First-principles data

Formula  Space group  Method  Remark  E_f [eV/atom]
Ni2SSe  P-4m2  GAM  doubtful: it relaxed to a cell whose proportions differ from the given one's by over 8%  -0.03
HgZn2Te3  Cc  r²SCAN  -  -0.44
HfGe7N8O4  Imm2  GGA-PBEsol  -  -0.57
HfPt3Se6Te2  P3m1  r2SCAN+rVV10  doubtful: it includes the strain energy of another functional's geometry  -0.70